## Sc$_{6}$S$_{5}$ in #12, (110) face, film thickness 5.2 Å
DFT (PBEsol) results
γ$_{surf}$: 1.26 J m-2

## UBC in #63, (100) face, film thickness 5.4 Å
MACE-MPA-0 (machine-learned potential) results
γ$_{surf}$: 2.50 J m-2

## GaCo$_{2}$Nb$_{2}$Sb in #122, (110) face, film thickness 4.1 Å
r2SCAN meta-GGA results
γ$_{surf}$: 2.15 J m-2

## BiHfMg in #129, (100) face, film thickness 10.8 Å
r2SCAN meta-GGA results
γ$_{surf}$: 1.13 J m-2

## AgLaSrSe$_{3}$ in #11, (100) face, film thickness 15.3 Å
WC results
remark: doubtful: it includes the strain energy of another functional's geometry
γ$_{surf}$: 0.79 J m-2

## SrMgPdAg in R3m, (11-20) surface, 11.5 Å film
DFT (PBEsol) results
γ$_{surf}$: 0.87 J m-2

## RuMnLaP$_{2}$ in #119, (100) face, film thickness 6.0 Å
HSE06 hybrid DFT results
remark: doubtful: it includes the strain energy of another functional's geometry
γ$_{surf}$: 0.96 J m-2

## CuScBaSe$_{3}$ in #11, (010) face, film thickness 8.0 Å
PET-MAD-S 1.6 (machine-learned potential) results
γ$_{surf}$: 0.59 J m-2

## VTiN in #14, (001) face, film thickness 8.6 Å
r2SCAN meta-GGA results
γ$_{surf}$: 2.89 J m-2

## Mo$_{6}$Ti in #69, (100) face, film thickness 7.8 Å
DFT-LDA results
remark: doubtful: it includes the strain energy of another functional's geometry
γ$_{surf}$: 3.61 J m-2

## Ti2MnIn in P4/mmm, (110) surface, 4.3 Å film
DFT (PBEsol) results
γ$_{surf}$: 1.82 J m-2

## Bi$_{2}$LaSb$_{2}$ in #63, (001) face, film thickness 7.1 Å
DFT-LDA results
γ$_{surf}$: 0.61 J m-2

## Pd6Cu2Ge in C2/m, (100) surface, 8.0 Å film
DFT (PBEsol) results
γ$_{surf}$: 1.81 J m-2

## AuScBaTe$_{3}$ in #63, (110) face, film thickness 8.3 Å
HSE06 hybrid DFT results
remark: doubtful: it includes the strain energy of another functional's geometry
γ$_{surf}$: 0.37 J m-2

## NiSbS in P213, (001) surface, 8.8 Å film
DFT-LDA results
remark: doubtful: it includes the strain energy of another functional's geometry
γ$_{surf}$: 0.76 J m-2

## CsH$_{2}$N in #11, (010) face, film thickness 10.4 Å
r2SCAN meta-GGA results
γ$_{surf}$: 0.17 J m-2

## Ga$_{2}$Au$_{2}$Y in #129, (100) face, film thickness 6.4 Å
HSE06 hybrid DFT results
remark: doubtful: it includes the strain energy of another functional's geometry
γ$_{surf}$: 1.12 J m-2

## La2FeSnO6 in R-3, (11-20) surface, 5.8 Å film
r2SCAN meta-GGA results
remark: not the ground state
γ$_{surf}$: 0.96 J m-2

## NiPd$_{2}$F$_{8}$ in #12, (100) face, film thickness 13.4 Å
SOGGA results
remark: not the ground state; doubtful: it includes the strain energy of another functional's geometry
γ$_{surf}$: 0.91 J m-2

## GaAlBAs3 in Imm2, (100) surface, 7.5 Å film
r2SCAN+D3(BJ) results
γ$_{surf}$: 0.92 J m-2

## RhZrMg in #62, (001) face, film thickness 12.2 Å
r2SCAN+rVV10 results
remark: doubtful: it includes the strain energy of another functional's geometry
γ$_{surf}$: 2.14 J m-2

## L12 Al$_{3}$Ti in #221, (111) face, film thickness 11.4 Å
DFT-LDA results
remark: doubtful: it includes the strain energy of another functional's geometry
γ$_{surf}$: 1.21 J m-2

## Sr2ZnWO6 in I4/m, (100) surface, 11.1 Å film
DFT (PBEsol) results
γ$_{surf}$: 1.10 J m-2

## In$_{2}$CuNi$_{2}$ in #156, (11-20) face, film thickness 6.3 Å
r2SCAN+rVV10 results
γ$_{surf}$: 1.42 J m-2